Calculated properties

DFT (LDA) gives Hf2Ru3N5 (space group I4/mmm) (on the lattice of Hf2Ti3N5) a computed band gap Eg of 0.00 eV. HSE03 predicts that cubic SnU (space group Pm3̄m) has a computed band gap Eg of 0.00 eV.